First-principles data

Task: estimate the r2SCAN result for a Zn atom (bonded to 5 O; 3.65 Å from the defect) at interstitial H (charge +1; as a hydroxyl; nearest metals Ga at 2.4 Å, In at 2.6 Å, Ga at 2.8 Å, Ga at 2.9 Å and Zn at 3.0 Å) in amorphous InGaZnO4 (remark: such values missed their lab check; a learned potential made the glass; includes a lasting rearrangement of the glass).
Answer: quadrupole coupling C_Q of ⁶⁷Zn -20.1 MHz and field-gradient asymmetry η 0.67